DFT results

formula  space group  case  theory  remark  result
wurtzite Al₀.₆₇Sc₀.₃₃N in which Zn replaces 12.5% of the cations and 4.17% of the N sites are left vacant for charge compensation  -  zero stress, one Al₂₆Sc₁₆Zn₆N₄₆ SQS supercell, best unconstrained minimum-energy path found for switching 48 f.u.  HSE06 on r²SCAN+rVV10 geometries  -  calculated Eg (at the transition state) 1.6 eV
GaN  -  Mg interstitial  DD-RSH-CAM  a further charge may be stable; a lower state may be missing; this method missed its lab check  highest stable charge state 2 e; lowest stable charge state q 0.00 e
clean Ru(0001) surface  -  reaction HfCp2Me2 → C12H15Hf* + H* (by C-H scission; HfCp2Me2 = bis(cyclopentadienyl)dimethylhafnium) at a full inhibitor layer of pyridine (bound by pyridine → pyridine*; 2.5 per nm²), 1.57 nm² periodic slab model  r²SCAN+rVV10  the inhibitors move aside, over an unknown barrier  atoms-in-molecules (AIM) charge of the reacting Ru atom at the transition state 0.14 e; atoms-in-molecules (AIM) charge of the reacting C atom at the transition state -0.70 e; atoms-in-molecules (AIM) charge of the reacting H atom at the transition state -0.10 e
Ca-doped tetragonal (P42/nmc) HfO₂ with Ca on 3.12% of cation sites and compensating vacancies on 1.56% of O sites  -  in-plane lattice fixed to the polar phase's (111) plane at +2% biaxial strain, most stable orientation of this phase, one Hf₃₁CaO₆₃ special quasirandom structure  DFT (PBEsol)  the same calculation in r2SCAN+rVV10 missed its lab check; the tetragonal cell is distorted, and is tetragonal only on average  energy relative to the polar o-phase (Pca2_1) film 28.2 meV per formula unit
Σ13 (510)[001] symmetric tilt grain boundary in fluorite NiSi2  -  -  r2SCAN meta-GGA  a lower structure may exist  minimum Ni-Ni distance 2.40 Å; d_min(Ni-Si) 2.22 Å; minimum Si-Si distance 2.29 Å
amorphous phase of InGaZnO₄ (3 K/ps quench)  -  O atom (bonded to 1 In, 1 Ga and 1 Zn; 3.18 Å from the defect) at an O vacancy holding one H (charge +1; as H on metal; the missing O was bonded to 3 In and 1 Zn; nearest metals In at 2.1 Å, In at 2.1 Å, In at 2.5 Å, Zn at 2.7 Å and Ga at 3.1 Å)  r2SCAN meta-GGA  such values missed their lab check; a learned potential made the glass  ¹⁷O quadrupolar coupling constant C_Q 4.47 MHz; electric field gradient asymmetry parameter 0.34
NbIrSi  Pnma  r²SCAN geometry, b < a < c setting  LAK + Boltzmann transport with a constant mean free path  the same calculation in r2SCAN missed its lab check; a component's sign depends on the scattering that is assumed  weak-field ordinary Hall coefficient at 295 K with the magnetic field along the a axis 0.468 ×10⁻¹⁰ m³/C; weak-field ordinary Hall coefficient at 295 K with the magnetic field along the b axis -0.495 ×10⁻¹⁰ m³/C; initial slope dρ_H/dB of the ordinary Hall resistivity at 295 K for B ∥ c (negative if electron-like) -11.2 ×10⁻¹⁰ m³/C; low-field ordinary Hall constant at 295 K, averaged over field directions (positive if hole-like) -3.74 ×10⁻¹⁰ m³/C
Si₃H₈* → SiH₃SiHSiH₃* + H* on the Si-terminated NbSi₂(10-12) surface  -  -  harmonic transition-state theory on rev-vdW-DF2  this method missed its lab check on barriers; it probably has a faster way to split  log10 of the forward rate constant in s⁻¹ at 200 °C 11.2; log10 of the forward rate constant in s⁻¹ at 300 °C 11.6; log10 of the forward rate constant in s⁻¹ at 400 °C 11.8; log₁₀(k_−1/s⁻¹), reverse step, per site with θ = 1 for each reacting adsorbate, T = 300 °C 4.4; common logarithm of the reaction probability per molecule striking the surface from the gas at 300 °C 0.0